DFT results

Formula  Space group  Theory  Formation energy [eV per atom]
Sr2Pt2Al  C2/c, #15  DFT-r2SCAN  -0.97
Ba4US6  R-3c, #167  r²SCAN+rVV10  -2.31
Y6ScIn5  Immm, #71  DFT-r2SCAN  -0.52
LaZr4Se8  R-3m, #166  r²SCAN+rVV10  -1.72